According to DFT-HSE06, MgZnCd$_{2}$S$_{3}$Se (No. 8) has a calculated E$_{g}$ of 2.57 eV.